Calculated properties

- dissociation step *Ru(PF3)5 → *Ru(PF3)4 + *PF3 on I/Ru(0001) with 2.5 I atoms per nm² already on the surface, surface cell area 1.59 nm²: r2SCAN+rVV10//rev-vdW-DF2 (remark: the same calculation in rev-vdW-DF2 missed its lab check on clean surfaces' barriers; the layer has a lower arrangement that the search missed; the search may have missed a lower arrangement of the layer; the saddle is mainly another motion than the bond's breaking; a reactant or product has no intact minimum; further bonds break past the saddle) activation barrier from the adsorbed reactant 0.34 eV, energy of the transition state relative to the gas-phase reactant -0.63 eV
- CH3CH2OH* dissociation to CH3CH2O* + H* on CO/Rh(111) with 9.9 CO species/nm², surface cell area 1.01 nm²: rev-vdW-DF2 (remark: this method missed its lab check on clean surfaces' barriers) activation barrier from the adsorbed reactant 1.32 eV, reverse activation barrier from the separately adsorbed products 0.80 eV, energy of the transition state relative to the gas-phase reactant 0.56 eV, energy of the transition state less that on the clean surface, both relative to the gas 0.51 eV
- the reaction Mo(CH2CHCH2)(Cp)* → Mo(Cp)* + CH2CHCH2* on Mo(110): r2SCAN+rVV10//rev-vdW-DF2 (remark: the same calculation in rev-vdW-DF2 missed its lab check) activation barrier from the adsorbed reactant 0.63 eV
- Ni(111): cyclo[C(CH2CH3)CH2CH2CH2CH]* → cyclo[C(CH2CH3)CH2CH2CHCH]* + H*: optB88-vdW//rev-vdW-DF2 (remark: the same calculation in rev-vdW-DF2 missed its lab check) activation barrier from the adsorbed reactant 0.39 eV, energy of the transition state relative to the gas-phase reactant -0.67 eV
- reaction TiCpCl2* → TiCl2* + (Cp)* on Al-terminated γ-TiAl(110): optB88-vdW//rev-vdW-DF2 (remark: the same calculation in rev-vdW-DF2 missed its lab check) activation barrier from the adsorbed reactant 1.35 eV
- dissociation of adsorbed CH3CH into CH3C* and H* on Si-terminated Mo3Si(110): optB88-vdW//rev-vdW-DF2 (remark: the same calculation in rev-vdW-DF2 missed its lab check) activation barrier from the adsorbed reactant 0.45 eV
- reaction Pt(Cp)* → Pt* + (Cp)* on Si-terminated PtSi(011) (axes b < a < c): rev-vdW-DF2 (remark: this method missed its lab check; the saddle has no imaginary mode on a rigid slab) activation barrier from the adsorbed reactant 0.76 eV
- the reaction MoOCl4* → MoOCl3* + Cl* on Si-terminated hexagonal MoSi2(10-11): rev-vdW-DF2 (remark: this method missed its lab check; it probably has a faster way to split) activation barrier from the adsorbed reactant 0.13 eV, energy of the transition state relative to the gas-phase reactant -3.13 eV
- the reaction C2H2* → 2 CH* on Ir(111) precovered with 15.5 Zn per nm², 1.03 nm² cell: rev-vdW-DF2 (remark: this method missed its lab check on clean surfaces' barriers; the saddle has no imaginary mode on a rigid slab) activation barrier from the adsorbed reactant 2.21 eV, reverse activation barrier from the separately adsorbed products 0.35 eV, energy of the transition state relative to the gas-phase reactant 1.44 eV
- elementary step CH2CNC* → CH2C* + CN* on CoSi(100) with mixed Co/Si termination: rev-vdW-DF2 (remark: this method missed its lab check) activation barrier from the adsorbed reactant 1.11 eV
- reaction Si(CH3)2(N(C(CH3)(NCH(CH3)2))(CH(CH3)2))* → iPr-amd* + Si(CH3)2* on Cu(111), iPr-amd: N,N'-diisopropylacetamidinate: optB88-vdW//rev-vdW-DF2 (remark: the same calculation in rev-vdW-DF2 missed its lab check) activation barrier from the adsorbed reactant 0.71 eV
- the reaction SiH2CH3* → CH3* + SiH2* on Si-terminated C49-TiSi2(021) (axes a < c < b): optB88-vdW//rev-vdW-DF2 (remark: the same calculation in rev-vdW-DF2 missed its lab check) activation barrier from the adsorbed reactant 1.49 eV